Calculated properties

According to DFT-r2SCAN, antipolar orthorhombic (Pbca) ZrO2 with Nd on 6.25% of the cation sites and compensating vacancies on 1.56% of the O sites (stress-free, one quasi-random Zr30Nd2O63 cell) (remark: not checked against measurements) has a smallest pseudocubic lattice constant of 5.071 Å, an intermediate pseudocubic lattice constant of 5.137 Å and a longest pseudocubic lattice parameter of 5.293 Å.

According to DFT (LDA), Y:HfO2, monoclinic P21/c, with Y on 6.25% of cation sites, compensating V_O on 1.56% and uncompensated V_O on 3.12% of O sites (no applied stress, one SQS realization with cell contents Hf30Y2O61) (remark: not checked against measurements) has a smallest pseudocubic lattice constant of 5.067 Å, an intermediate pseudocubic lattice constant of 5.153 Å and a longest pseudocubic lattice parameter of 5.215 Å.

At the DFT-PBEsol level, P21/c monoclinic ZrO2 with 6.25% Gd and 6.25% Ga cation-site substitution and 3.12% compensating O-site vacancies (no applied stress, one SQS realization with cell contents Zr28Gd2Ga2O62) (remark: not checked against measurements) shows a smallest pseudocubic lattice constant of 5.148 Å, an intermediate pseudocubic lattice constant of 5.192 Å and a longest pseudocubic lattice parameter of 5.315 Å.

According to r2SCAN+rVV10, polar orthorhombic (Pca21) Hf0.5Zr0.5O2 with Gd on 6.25% of the cation sites and compensating vacancies on 1.56% of the O sites (epitaxially strained to the (001) plane of the polar phase at 0% biaxial strain, in its own lowest-energy orientation, single Hf15Zr15Gd2O63 SQS) (remark: not checked against measurements) has a smallest pseudocubic lattice constant of 5.058 Å, an intermediate pseudocubic lattice constant of 5.095 Å and a longest pseudocubic lattice parameter of 5.269 Å.

At the r2SCAN+rVV10 level, monoclinic Hf0.5Zr0.5O2 (P21/c) alloyed with Al and P at 9.38% and 9.38% of the metal sites, respectively (no applied stress, one SQS realization with cell contents Hf13Zr13Al3P3O64) (remark: not checked against measurements) shows a smallest pseudocubic lattice constant of 5.042 Å, an intermediate pseudocubic lattice constant of 5.146 Å and a longest pseudocubic lattice parameter of 5.337 Å.

According to DFT-r2SCAN, Co:HfO2 in the non-polar Pbcn phase, with Co on 3.12% of cation sites and compensating V_O on 1.56% of O sites (no applied stress, one SQS realization with cell contents Hf31CoO63) (remark: not checked against measurements) has a smallest pseudocubic lattice constant of 4.903 Å, an intermediate pseudocubic lattice constant of 5.224 Å and a longest pseudocubic lattice parameter of 5.733 Å.

According to DFT-r2SCAN, tetragonal (P42/nmc) HfO2 with Er on 6.25% of the cation sites and compensating vacancies on 1.56% of the O sites (clamped to the polar phase's (111) plane at 0% biaxial strain, in its own lowest orientation, one quasi-random Hf30Er2O63 cell) (remark: not checked against measurements; the tetragonal cell is distorted, and is tetragonal only on average) has a smallest pseudocubic lattice constant of 5.087 Å, an intermediate pseudocubic lattice constant of 5.100 Å and a longest pseudocubic lattice parameter of 5.182 Å.

At the DFT (LDA) level, B-doped antipolar orthorhombic Pbca ZrO2 with 12.5% B on the cation sites and 3.12% charge-compensating O vacancies on the O sites (no applied stress, one SQS realization with cell contents Zr28B4O62) (remark: not checked against measurements) shows a smallest pseudocubic lattice constant of 4.991 Å, an intermediate pseudocubic lattice constant of 5.060 Å and a longest pseudocubic lattice parameter of 5.170 Å.

At the DFT-r2SCAN level, non-polar orthorhombic (Pbcn) HfO2 with Mo on 12.5% of the cation sites and compensating vacancies on 6.25% of the cation sites (stress-free, one quasi-random Hf26Mo4O64 cell) (remark: not checked against measurements) shows a smallest pseudocubic lattice constant of 4.870 Å, an intermediate pseudocubic lattice constant of 5.210 Å and a longest pseudocubic lattice parameter of 5.744 Å.

At the DFT (LDA) level, the tetragonal polymorph of ZrO2 (P42/nmc) with germanium replacing 6.25% of the host cations (epitaxially strained to the (001) plane of the polar phase at 0% biaxial strain, in its own lowest-energy orientation, single Zr30Ge2O64 SQS) (remark: not checked against measurements) shows a smallest pseudocubic lattice constant of 4.998 Å, an intermediate pseudocubic lattice constant of 5.014 Å and a longest pseudocubic lattice parameter of 5.228 Å.

At the r2SCAN+rVV10 level, polar orthorhombic (Pca21) Hf0.5Zr0.5O2 with La on 6.25% of the cation sites and compensating vacancies on 1.56% of the O sites (epitaxially strained to the (001) plane of the polar phase at +3% biaxial strain, in its own lowest-energy orientation, single Hf15Zr15La2O63 SQS) (remark: not checked against measurements) shows a smallest pseudocubic lattice constant of 4.982 Å, an intermediate pseudocubic lattice constant of 5.218 Å and a longest pseudocubic lattice parameter of 5.440 Å.

At the r2SCAN+rVV10 level, Al-doped antipolar orthorhombic Pbca ZrO2 with 6.25% Al on the cation sites and 1.56% charge-compensating O vacancies on the O sites (epitaxially strained to the (001) plane of the polar phase at +2% biaxial strain, in its own lowest-energy orientation, single Zr30Al2O63 SQS) (remark: not checked against measurements) shows a smallest pseudocubic lattice constant of 4.936 Å, an intermediate pseudocubic lattice constant of 5.145 Å and a longest pseudocubic lattice parameter of 5.362 Å.

At the DFT-r2SCAN level, the tetragonal polymorph of HfO2 (P42/nmc) with titanium replacing 6.25% of the host cations (epitaxially strained to the (111) plane of the polar phase at +1% biaxial strain, in its own lowest-energy orientation, single Hf30Ti2O64 SQS) (remark: not checked against measurements; the tetragonal cell is distorted, and is tetragonal only on average) shows a smallest pseudocubic lattice constant of 5.025 Å, an intermediate pseudocubic lattice constant of 5.083 Å and a longest pseudocubic lattice parameter of 5.218 Å.

According to DFT-r2SCAN, tetragonal (P42/nmc) ZrO2 with Be on 3.12% of the cation sites and compensating vacancies on 1.56% of the O sites (stress-free, one quasi-random Zr31BeO63 cell) (remark: not checked against measurements) has a smallest pseudocubic lattice constant of 5.090 Å, an intermediate pseudocubic lattice constant of 5.094 Å and a longest pseudocubic lattice parameter of 5.219 Å.

At the r2SCAN+rVV10 level, the antipolar Pbca polymorph of Hf0.5Zr0.5O2 co-substituted with gadolinium (12.5% of metal sites) and germanium (6.25% of metal sites) and compensated by oxygen vacancies (3.12% of oxygen sites) (no applied stress, one SQS realization with cell contents Hf13Zr13Gd4Ge2O62) (remark: not checked against measurements) shows a smallest pseudocubic lattice constant of 5.052 Å, an intermediate pseudocubic lattice constant of 5.119 Å and a longest pseudocubic lattice parameter of 5.249 Å.

At the DFT-r2SCAN level, Cr-doped antipolar orthorhombic Pbca ZrO2 with 12.5% Cr on the cation sites and 3.12% charge-compensating O vacancies on the O sites (no applied stress, one SQS realization with cell contents Zr28Cr4O62) (remark: not checked against measurements) shows a smallest pseudocubic lattice constant of 5.040 Å, an intermediate pseudocubic lattice constant of 5.062 Å and a longest pseudocubic lattice parameter of 5.218 Å.

At the r2SCAN+rVV10 level, antipolar orthorhombic (Pbca) ZrO2 with Y on 6.25% of the cation sites and compensating vacancies on 1.56% of the O sites (clamped to the polar phase's (001) plane at -1% biaxial strain, in its own lowest orientation, one quasi-random Zr30Y2O63 cell) (remark: not checked against measurements) shows a smallest pseudocubic lattice constant of 5.026 Å, an intermediate pseudocubic lattice constant of 5.136 Å and a longest pseudocubic lattice parameter of 5.228 Å.

According to DFT (LDA), t-phase ZrO2 (P42/nmc) doped with 3.12% Ga (cation-site basis) and 1.56% F (anion-site basis) (no applied stress, one SQS realization with cell contents Zr31GaO63F) (remark: not checked against measurements) has a smallest pseudocubic lattice constant of 5.030 Å, an intermediate pseudocubic lattice constant of 5.030 Å and a longest pseudocubic lattice parameter of 5.112 Å.

At the DFT-PBEsol level, Al/Mo co-doped tetragonal ZrO2 (P42/nmc) with 12.5% Al and 6.25% Mo on the cation sites (no applied stress, one SQS realization with cell contents Zr26Al4Mo2O64) (remark: not checked against measurements; the tetragonal cell is distorted, and is tetragonal only on average) shows a smallest pseudocubic lattice constant of 5.029 Å, an intermediate pseudocubic lattice constant of 5.045 Å and a longest pseudocubic lattice parameter of 5.208 Å.

According to r2SCAN+rVV10, tetragonal-phase Hf0.5Zr0.5O2 with space group P42/nmc (epitaxially strained to the (111) plane of the polar phase at +1% biaxial strain, in its own lowest-energy orientation, single Hf16Zr16O64 SQS) (remark: not checked against measurements) has a smallest pseudocubic lattice constant of 5.077 Å, an intermediate pseudocubic lattice constant of 5.078 Å and a longest pseudocubic lattice parameter of 5.212 Å.

According to DFT-r2SCAN, charge-compensated Zn-doped tetragonal Hf0.5Zr0.5O2 (P42/nmc) with Zn on 9.38% of cation sites and vacancies on 4.69% of O sites (no applied stress, one SQS realization with cell contents Zr15Hf14Zn3O61) (remark: not checked against measurements; the tetragonal cell is distorted, and is tetragonal only on average) has a smallest pseudocubic lattice constant of 5.077 Å, an intermediate pseudocubic lattice constant of 5.123 Å and a longest pseudocubic lattice parameter of 5.140 Å.

At the DFT (LDA) level, polar orthorhombic (Pca21) ZrO2 with Ba on 3.12% of the cation sites and compensating vacancies on 1.56% of the O sites (epitaxially strained to the (111) plane of the polar phase at +3% biaxial strain, in its own lowest-energy orientation, single Zr31BaO63 SQS) (remark: not checked against measurements) shows a smallest pseudocubic lattice constant of 5.083 Å, an intermediate pseudocubic lattice constant of 5.103 Å and a longest pseudocubic lattice parameter of 5.292 Å.

At the r2SCAN+rVV10 level, HfO2:Sc (6.25 cat%) in the monoclinic P21/c phase with compensating V_O on 1.56% of sites (epitaxially strained to the (111) plane of the polar phase at 0% biaxial strain, in its own lowest-energy orientation, single Hf30Sc2O63 SQS) (remark: not checked against measurements; the monoclinic phase is strongly distorted) shows a smallest pseudocubic lattice constant of 5.049 Å, an intermediate pseudocubic lattice constant of 5.160 Å and a longest pseudocubic lattice parameter of 5.374 Å.

According to DFT-PBEsol, Fe-doped antipolar orthorhombic Pbca HfO2 with 12.5% Fe on the cation sites and 3.12% charge-compensating O vacancies on the O sites (no applied stress, one SQS realization with cell contents Hf28Fe4O62) (remark: not checked against measurements; an electronic state is unsure) has a smallest pseudocubic lattice constant of 4.982 Å, an intermediate pseudocubic lattice constant of 5.018 Å and a longest pseudocubic lattice parameter of 5.210 Å.

At the DFT-PBEsol level, tetragonal (P42/nmc) Hf0.5Zr0.5O2 with Ce on 18.8% of the cation sites (stress-free, one quasi-random Hf13Zr13Ce6O64 cell) (remark: the tetragonal cell is distorted, and is tetragonal only on average) shows a smallest pseudocubic lattice constant of 5.147 Å, an intermediate pseudocubic lattice constant of 5.148 Å and a longest pseudocubic lattice parameter of 5.211 Å.

According to DFT-HSE06, tetragonal (P42/nmc) ZrO2 with Gd on 3.12% of the cation sites, Sc on 3.12% of the cation sites and compensating vacancies on 1.56% of the O sites (stress-free, one quasi-random Zr30GdScO63 cell) (remark: not checked against measurements) has a smallest pseudocubic lattice constant of 5.087 Å, an intermediate pseudocubic lattice constant of 5.087 Å and a longest pseudocubic lattice parameter of 5.189 Å.

According to DFT (LDA), antipolar orthorhombic ZrO2 (Pbca) with 3.12% of the cations replaced by Sc and 1.56% of the anions by F (no applied stress, one SQS realization with cell contents Zr31ScO63F) (remark: not checked against measurements) has a smallest pseudocubic lattice constant of 4.985 Å, an intermediate pseudocubic lattice constant of 5.032 Å and a longest pseudocubic lattice parameter of 5.208 Å.

According to DFT-PBEsol, antipolar orthorhombic (Pbca) Hf0.5Zr0.5O2 with Zn on 6.25% of the cation sites and compensating vacancies on 3.12% of the O sites (stress-free, one quasi-random Hf15Zr15Zn2O62 cell) (remark: not checked against measurements) has a smallest pseudocubic lattice constant of 4.999 Å, an intermediate pseudocubic lattice constant of 5.078 Å and a longest pseudocubic lattice parameter of 5.218 Å.

At the r2SCAN+rVV10 level, the tetragonal polymorph of HfO2 (P42/nmc) with tin replacing 6.25% of the host cations (epitaxially strained to the (111) plane of the polar phase at -2% biaxial strain, in its own lowest-energy orientation, single Hf30Sn2O64 SQS) (remark: not checked against measurements; the tetragonal cell is distorted, and is tetragonal only on average) shows a smallest pseudocubic lattice constant of 5.093 Å, an intermediate pseudocubic lattice constant of 5.097 Å and a longest pseudocubic lattice parameter of 5.256 Å.

According to r2SCAN+rVV10, monoclinic (P21/c) Hf0.5Zr0.5O2 with Al on 6.25% of the cation sites, Gd on 6.25% of the cation sites and compensating vacancies on 3.12% of the O sites (stress-free, one quasi-random Hf14Zr14Al2Gd2O62 cell) (remark: not checked against measurements; a more distorted form of the stress-free monoclinic phase is lower) has a smallest pseudocubic lattice constant of 5.160 Å, an intermediate pseudocubic lattice constant of 5.171 Å and a longest pseudocubic lattice parameter of 5.304 Å.

At the DFT-PBEsol level, the tetragonal polymorph of HfO2 (P42/nmc) with cerium replacing 12.5% of the host cations (epitaxially strained to the (001) plane of the polar phase at 0% biaxial strain, in its own lowest-energy orientation, single Hf28Ce4O64 SQS) (remark: not checked against measurements; the tetragonal cell is distorted, and is tetragonal only on average) shows a smallest pseudocubic lattice constant of 5.071 Å, an intermediate pseudocubic lattice constant of 5.111 Å and a longest pseudocubic lattice parameter of 5.266 Å.

At the DFT-HSE06 level, La/W co-doped tetragonal ZrO2 (P42/nmc) with 6.25% La and 3.12% W on the cation sites (no applied stress, one SQS realization with cell contents Zr29La2WO64) (remark: not checked against measurements) shows a smallest pseudocubic lattice constant of 5.118 Å, an intermediate pseudocubic lattice constant of 5.118 Å and a longest pseudocubic lattice parameter of 5.238 Å.